At the vdW-DF-C09 level, a sheet of PtSeTe [P-3m1] (3 layers) shows a workfunction of 5.14 eV.